Calculated properties

[PBEsol] AgAs2CuGa4S4 (space group C222): formation energy per atom = -0.45 eV atom⁻¹
[LDA] MAX-phase CGaTa2: formation energy per atom = -0.59 eV atom⁻¹
[r2SCAN] ordered CsZnAs0.75P0.25 (space group Imm2): formation energy per atom = -0.56 eV atom⁻¹
[PBEsol] Ba4FN3 (space group Pm-3m): formation energy per atom = -0.91 eV atom⁻¹
[PBEsol] Ga6InN4Sb3 (space group Cm): formation energy per atom = -0.03 eV atom⁻¹
[r2SCAN] CdGa4Sb4Te (space group R3m): formation energy per atom = -0.28 eV atom⁻¹
[PBEsol] ordered In0.25Ga0.75Sb (space group P-4m2): formation energy per atom = -0.10 eV atom⁻¹
[PBEsol] KMgBiCl6 (space group P312): formation energy per atom = -1.58 eV atom⁻¹
[HSE06] AgCdCuSiTe4 (space group I-4): formation energy per atom = -0.29 eV atom⁻¹
[optB86b-vdW] AgBiI6In2 (space group R3) (remark: doubtful: it includes the strain energy of another functional's geometry): formation energy per atom = -0.66 eV atom⁻¹
[LDA] MnPt7 (space group Fm-3m) (remark: not the ground state; doubtful: it includes the strain energy of another functional's geometry): formation energy per atom = -0.07 eV atom⁻¹
[PBEsol] F4S3SeZn4 (space group P1): formation energy per atom = -1.29 eV atom⁻¹
[LDA] In2STe2 (space group Imm2) (remark: doubtful: it includes the strain energy of another functional's geometry): formation energy per atom = -0.33 eV atom⁻¹
[r²SCAN+SOC] Pt2Zn2Sn (space group P-3m1): formation energy per atom = -0.38 eV atom⁻¹
[PBEsol] AlCaN3Sr2 (space group P4/mmm): formation energy per atom = -0.75 eV atom⁻¹
[r²SCAN+rVV10] La2AlInO6 (space group P21/c): formation energy per atom = -3.24 eV atom⁻¹
[LDA] ordered Sn0.25Ge0.25Si0.5O2 (space group Cmm2) (remark: doubtful: it includes the strain energy of another functional's geometry): formation energy per atom = -2.50 eV atom⁻¹
[PBEsol] AgAs2In3Te2 (space group P-4m2): formation energy per atom = -0.20 eV atom⁻¹
[RPA@r²SCAN] InNi2 (space group Fd-3m): formation energy per atom = -0.04 eV atom⁻¹
[LDA] GeO6Sc2Zn (space group R-3): formation energy per atom = -2.85 eV atom⁻¹
[PET-MAD-S 1.6 (machine-learned potential)] ordered Mg0.8Cd0.2S (space group R3m): formation energy per atom = -1.50 eV atom⁻¹
[r2SCAN] ordered LaTe0.5S0.5 (space group R3m): formation energy per atom = -2.12 eV atom⁻¹
[r²SCAN+rVV10] AgCoZr4 (space group P4/mmm): formation energy per atom = -0.16 eV atom⁻¹
[PBEsol] MoN4Nb2Ti (space group Pmm2): formation energy per atom = -1.25 eV atom⁻¹
[r²SCAN+D3(BJ)-ATM] Cs2TaOI4Br (space group I4mm): formation energy per atom = -1.71 eV atom⁻¹
[LDA] CuNiRu2 (space group Pmm2) (remark: doubtful: it includes the strain energy of another functional's geometry): formation energy per atom = 0.15 eV atom⁻¹
[PBEsol+D3(BJ)] ordered Na2Se0.75S0.25 (space group Pm-3m) (remark: doubtful: it includes the strain energy of another functional's geometry): formation energy per atom = -1.08 eV atom⁻¹
[LDA] ordered InP0.4As0.4Sb0.2 (space group Cm) (remark: doubtful: it includes the strain energy of another functional's geometry): formation energy per atom = -0.16 eV atom⁻¹
[r²SCAN+D3(BJ)] NO2TiY (space group I212121): formation energy per atom = -3.02 eV atom⁻¹
[r2SCAN] ordered Ba0.5Sr0.5HfO3 (space group Imm2): formation energy per atom = -3.64 eV atom⁻¹
[PET-MAD-S 1.6 (machine-learned potential)] ordered ZnSi0.75Ge0.25N2 (space group P1): formation energy per atom = -0.84 eV atom⁻¹
[PBEsol] Ca5STe4 (space group I-4m2): formation energy per atom = -1.48 eV atom⁻¹